1. a free-standing (001) film of 6 cation layers cut from antipolar orthorhombic (Pbca) ZrO2, indexed on a 10.1 × 5.3 × 5.1 Å cell, bare, doped with 2 La for Zr and 1 O vacancy per 53 Å² cell, dopants in the middle layers: r2SCAN on r2SCAN+rVV10 geometries (remark: not checked against measurements; the doped film is only metastable) energy to incorporate lanthanum from hexagonal La2O3 while expelling monoclinic ZrO2 0.374 eV per La, magnitude of the doping-induced change in the vacuum-level step 0.48 eV